DFT results

LaZnGa3 (space group P-1), neutral Zn vacancy, 30-atom cell, from the pure elements; DFT-HSE06 (remark: doubtful: it includes the strain energy of another functional's geometry); E$_{form}$ 0.47 eV
Ga$_6$RhLa (space group P4/mmm), neutral argon interstitial defect (Ar$_{\mathrm{i}}$), relative to the pure elements, supercell of 32 atoms; r²SCAN+SOC (remark: doubtful: it includes the strain energy of another functional's geometry); E$_{form}$ 6.01 eV
FeTl$_2$LiF$_6$ (space group Fm-3m), neutral fluorine interstitial (F$_{\mathrm{i}}$), relative to the pure elements, supercell of 30 atoms; DFT-r2SCAN (remark: doubtful: the cell isn't fully relaxed); E$_{form}$ 0.19 eV
Ga$_7$P$_3$As$_2$Sb$_2$ (space group Cm), neutral phosphorus vacancy (V$_{\mathrm{P}}$) (site 2 of 3), relative to the pure elements, supercell of 42 atoms; SOGGA (remark: doubtful: it includes the strain energy of another functional's geometry); E$_{form}$ 1.99 eV
CrWB (space group Immm), neutral chromium vacancy (V$_{\mathrm{Cr}}$), relative to the pure elements, supercell of 30 atoms; PET-OMat-S (machine-learned potential); E$_{form}$ 2.57 eV
K3NaZn2Sn2 (space group Pm), neutral H interstitial, 32-atom cell, from the pure elements; DFT-r2SCAN; E$_{form}$ 0.42 eV
NbW3Se7Te (space group P3m1), neutral W vacancy (site 2 of 3), 48-atom cell, from the pure elements; optB88-vdW (remark: doubtful: it includes the strain energy of another functional's geometry); E$_{form}$ 2.47 eV
LiAg2SbS4 (space group I-4), neutral S vacancy, 32-atom cell, from the pure elements; SevenNet-l3i5 (machine-learned potential); E$_{form}$ 0.36 eV
Al$_2$Mn$_2$V$_3$ (space group R-3m), neutral manganese-on-aluminum antisite (Mn$_{\mathrm{Al}}$), relative to the pure elements, supercell of 28 atoms; PET-OMat-S (machine-learned potential); E$_{form}$ 0.54 eV
InHf$_4$C$_2$As (space group P-6m2), neutral indium interstitial (In$_{\mathrm{i}}$), relative to the pure elements, supercell of 32 atoms; PET-OMAD-S (machine-learned potential); E$_{form}$ 2.73 eV
PtNi5GeSi5 (space group Pm), neutral B interstitial, 24-atom cell, from the pure elements; MACE-MPA-0 (machine-learned potential); E$_{form}$ 1.51 eV
GaZrSc$_2$N (space group P4/mmm), neutral scandium vacancy (V$_{\mathrm{Sc}}$), relative to the pure elements, supercell of 30 atoms; DFT-r2SCAN; E$_{form}$ 1.70 eV
Co$_7$Zr$_4$Ge$_3$Si$_3$ (space group R3m), neutral cobalt vacancy (V$_{\mathrm{Co}}$) (12-fold site), relative to the pure elements, supercell of 34 atoms; DFT (LDA) (remark: doubtful: it includes the strain energy of another functional's geometry); E$_{form}$ 2.12 eV
HgScRbBr$_6$ (space group P312), neutral hydrogen interstitial defect (H$_{\mathrm{i}}$), relative to the pure elements, supercell of 27 atoms; LAK (remark: doubtful: it includes the strain energy of another functional's geometry); E$_{form}$ 1.43 eV
InCuSc (space group P31m), neutral indium-on-scandium antisite (In$_{\mathrm{Sc}}$), relative to the pure elements, supercell of 27 atoms; DFT-r2SCAN; E$_{form}$ 1.51 eV
AlInSc (space group P-6m2), neutral indium-on-aluminum antisite (In$_{\mathrm{Al}}$), relative to the pure elements, supercell of 36 atoms; PET-OMat-S (machine-learned potential); E$_{form}$ 0.22 eV
InZn$_2$Au$_2$ (space group P4/mbm), neutral gold-on-indium antisite (Au$_{\mathrm{In}}$), relative to the pure elements, supercell of 30 atoms; optPBE-vdW (remark: doubtful: it includes the strain energy of another functional's geometry); E$_{form}$ -0.34 eV
PdCu4Sb (space group F-43m), neutral Pd-on-Sb antisite, 24-atom cell, from the pure elements; DFT-r2SCAN; E$_{form}$ -0.04 eV
Au$_4$Pd$_4$Ba$_3$ (space group I-42m), neutral gold vacancy (V$_{\mathrm{Au}}$), relative to the pure elements, supercell of 33 atoms; r²SCAN+SOC (remark: doubtful: it includes the strain energy of another functional's geometry); E$_{form}$ 1.32 eV
Pd$_{12}$Mn$_3$Sb (space group P4/mmm), neutral palladium vacancy (V$_{\mathrm{Pd}}$) (site 1 of 5), relative to the pure elements, supercell of 32 atoms; BEEF-vdW (remark: doubtful: it includes the strain energy of another functional's geometry); E$_{form}$ 0.98 eV
HfBa$_2$Se$_4$ (space group P2$_1$/m), neutral lithium interstitial defect (Li$_{\mathrm{i}}$), relative to the pure elements, supercell of 28 atoms; DFT-PBEsol; E$_{form}$ -0.39 eV
Heusler AlCo$_2$Nb (space group Fm-3m), neutral cobalt-on-niobium antisite (Co$_{\mathrm{Nb}}$), relative to the pure elements, supercell of 32 atoms; PET-OMat-S (machine-learned potential); E$_{form}$ 1.25 eV
Mo$_2$NbSe$_6$, neutral selenium vacancy (V$_{\mathrm{Se}}$) (next to 1 Mo and 2 Nb) in a sheet, relative to the pure elements, supercell of 27 atoms; DFT-r2SCAN; E$_{form}$ 2.86 eV
Al$_5$GaN$_3$As$_3$ (space group P1), neutral aluminum vacancy (V$_{\mathrm{Al}}$) (next to 5 As), relative to the pure elements, supercell of 24 atoms; r²SCAN+D3(BJ) (remark: doubtful: it includes the strain energy of another functional's geometry); E$_{form}$ 0.64 eV
AlAg$_6$Mg$_5$ (space group C2/m), neutral magnesium-on-silver antisite (Mg$_{\mathrm{Ag}}$) (next to 6 Ag, 2 Al and 6 Mg), relative to the pure elements, supercell of 24 atoms; DFT (LDA) (remark: doubtful: it includes the strain energy of another functional's geometry); E$_{form}$ 0.40 eV
Ni$_3$Sc$_3$Mg$_2$ (space group P6$_3$/mcm), neutral magnesium vacancy (V$_{\mathrm{Mg}}$), relative to the pure elements, supercell of 32 atoms; r²SCAN+rVV10; E$_{form}$ 1.60 eV
AlB$_2$PAs$_2$ (space group Imm2), neutral phosphorus-on-arsenic antisite (P$_{\mathrm{As}}$), relative to the pure elements, supercell of 30 atoms; r²SCAN+rVV10 (remark: doubtful: it includes the strain energy of another functional's geometry); E$_{form}$ -0.41 eV
TaRb$_2$FrTe$_4$ (space group I-42m), neutral tantalum vacancy (V$_{\mathrm{Ta}}$), relative to the pure elements, supercell of 32 atoms; r²SCAN+D3(BJ)-ATM; E$_{form}$ 4.61 eV
Zr$_2$HfSc (space group P4/mmm), neutral scandium-on-hafnium antisite (Sc$_{\mathrm{Hf}}$), relative to the pure elements, supercell of 32 atoms; DFT-PBEsol; E$_{form}$ -0.14 eV
Al$_2$Co (space group P4/mmm), neutral cobalt interstitial (Co$_{\mathrm{i}}$), 24-atom supercell, Al-rich conditions; DFT-r2SCAN; E$_{form}$ 0.48 eV
ordered Ta$_{0.6}$Nb$_{0.4}$N (space group P-6m2), neutral nitrogen interstitial (N$_{\mathrm{i}}$), relative to the pure elements, supercell of 40 atoms; DFT-r2SCAN; E$_{form}$ 4.55 eV
NiAgTe$_2$ (space group R-3m), neutral tellurium vacancy (V$_{\mathrm{Te}}$), relative to the pure elements, supercell of 28 atoms; DFT-HSE06 (remark: doubtful: it includes the strain energy of another functional's geometry); E$_{form}$ 0.72 eV